crystal & case & theory & remark & result \\
\hline
gaseous TiCl4(NMe3) & name: tetrachloro(trimethylamine)titanium & G0W0@ωB97X-D3(BJ)//ωB97X-D3(BJ) & not checked against measurements & IE of occupied level 13, numbered from the top with degenerate levels merged 17.4 eV; IE of occupied level 14, numbered from the top with degenerate levels merged 20.8 eV; IE of occupied level 15, numbered from the top with degenerate levels merged 23.7 eV; IE of occupied level 16, numbered from the top with degenerate levels merged 24.4 eV; IE of occupied level 17, numbered from the top with degenerate levels merged 24.9 eV; IE of occupied level 18, numbered from the top with degenerate levels merged 29.7 eV \\
gaseous ReOCl3 & name: trichlorooxorhenium & G0W0@ωB97X-D3(BJ)//ωB97X-D3(BJ) & not checked against measurements & IE of occupied level 13, numbered from the top with degenerate levels merged 15.5 eV; IE of occupied level 14, numbered from the top with degenerate levels merged 25.5 eV; IE of occupied level 15, numbered from the top with degenerate levels merged 29.9 eV \\
gaseous Fe(CO)3(PH3) & name: tricarbonyl(phosphine)iron & G0W0@ωB97X-D3(BJ)//ωB97X-D3(BJ) & not checked against measurements; a ground state's spin is unsure & IE of occupied level 13, numbered from the top with degenerate levels merged 15.5 eV; IE of occupied level 14, numbered from the top with degenerate levels merged 15.8 eV; IE of occupied level 15, numbered from the top with degenerate levels merged 18.3 eV; IE of occupied level 16, numbered from the top with degenerate levels merged 18.7 eV; IE of occupied level 17, numbered from the top with degenerate levels merged 22.1 eV; IE of occupied level 18, numbered from the top with degenerate levels merged 34.2 eV \\
gaseous BMe2(dmae) & name: (2-dimethylaminoethoxy)dimethylborane & G0W0@ωB97X-D3(BJ)//ωB97X-D3(BJ) & - & IE of occupied level 13, numbered from the top with degenerate levels merged 15.4 eV; IE of occupied level 14, numbered from the top with degenerate levels merged 15.9 eV; IE of occupied level 15, numbered from the top with degenerate levels merged 16.7 eV; IE of occupied level 16, numbered from the top with degenerate levels merged 17.1 eV; IE of occupied level 17, numbered from the top with degenerate levels merged 17.7 eV; IE of occupied level 18, numbered from the top with degenerate levels merged 19.9 eV \\